Simulation summary

## KZn4P3 in R-3m, No. 166, zinc-on-phosphorus antisite defect, 3b site (0, 0, 0.5)
r2SCAN with HSE06 band edges results
remark: further charges may be stable
(0/-1) CTL above the VBM: 0.16 eV
(0/-1) CTL below the CBM: 1.04 eV

## B33 nitinol (021) surface, Ni termination above Ti
r²SCAN results
E_surf: 2.8 J/m²

## PtTi4S8 (31-2) surface in C2/m, No. 12, a half layer of Pt termination above 2 S
r²SCAN results
vertical relaxation of surface platinum (negative towards the centre of the slab): -0.40 Å

## Mg0.622Zn0.378Se in F-43m, random alloy
r2SCAN+rVV10 results
mean Mg–Se NN distance: 2.56 Å
mean Zn–Se NN distance: 2.46 Å

## L12 Pt3In in Pm-3m, (110) surface, ending in 2 Pt over PtIn
r²SCAN results
electron work function: 4.8 eV

## Hf2(CN2)N2 (0001) surface in P-3m1, No. 164, N termination above Hf, from the bulk band edges
r²SCAN results
E_vac − E_CBM: 3.8 eV

## B2 IrAl (100) surface in Pm-3m, No. 221, a half layer of Al termination above Ir
r²SCAN results
electron work function: 4.2 eV

## ScZr6In (100) surface in P4/mmm, No. 123, 4 Zr termination above ScZr2In
r²SCAN results
electron work function: 3.8 eV

## SrV4O9 (111) surface in P4/n, No. 85, O (out of VO2) termination above O (out of VO2), VO (out of VO2), O, VO (out of VO2) and O
r2SCAN+U results
vertical relaxation of surface oxygen (negative towards the centre of the slab): -0.52 Å

## MgCu4Sn-type YMgNi4 (111) surface, a half layer of Ni termination above Y
r²SCAN results
electron work function: 3.1 eV

## C6H12Cl2GeSe2 (110) surface in Cmc2_1, No. 36, Cl termination above Cl, Ge, H, CH2, 2 H, H, C, CSe and H
r2SCAN+rVV10 results
E_surf: 0.3 J/m²

## Eu3Al2P4 in C2/c, (110) surface, ending in AlP over Eu
r²SCAN results
vertical relaxation of surface aluminum (negative towards the centre of the slab): -0.44 Å
vertical relaxation of surface phosphorus (negative towards the centre of the slab): 0.16 Å